We ran PBEsol on Cu₄Pd₂AuSn intermetallic (space group Amm2, orthorhombic) and found that its DOS near E_F (about ±0.4 eV) is 0.342 states/eV per atom and its energy relative to the composition-weighted average of Cu₆AuSn and Pd₆AuSn in their P-6m2 forms is -70.74 meV atom⁻¹.
We ran r2SCAN+SOC on the (10-10) surface of RhCu5 (space group R32) (6.4 Å film) and found that its work function φ is 4.53 eV.
We ran PBEsol+DMFT on O3-LiMoO₂ and found that its max. long-lived d moment (PM state) is 0.122 μB, its max. d-shell μ_inst is 1.622 μB and its quasiparticle mass enhancement 1/Z is 1.162.
When a neutral Zr vacancy in Mg2ZrTiN4 (space group P2/m) (48-atom cell) is calculated with PBEsol (remark: doubtful: the moment doesn't fit the electron count, so bands are partly filled on this k-mesh), the net magnetic moment of the simulation cell (spin only) is 0.625 μB and the max. atomic spin moment m_s is 0.080 μB.
When the (110) face of CrPt₅ intermetallic (space group P4/mmm, tetragonal) (d_slab = 5.7 Å) is calculated with PBEsol (remark: doubtful: the cells may differ in a second way, such as a distortion that only some of them made, so their differences needn't come from the stated change), the magnetic moment is 0.18 μ_B/atom.
We ran HSE06+D3(BJ) on the point defect Te_Se in Hf₂PtS₅Se (space group P3m1, trigonal) (1 of 4 replaced) and found that its calculated max. energy gap near E_F is 0.726 eV and its calculated gap between the highest occupied and lowest unoccupied levels is 0.726 eV.
When a neutral K vacancy in Cs3KS2 (space group P-4m2) (24-atom cell, from the pure elements) is calculated with r2SCAN, the ΔE_f is 2.67 eV.
When the point defect Ba_La in lanthanum oxide LaO₂ (space group Immm, orthorhombic) (1 of 10 replaced) is calculated with HSE06 (remark: doubtful), the net magnetic moment of the simulation cell (spin only) is 1 μB.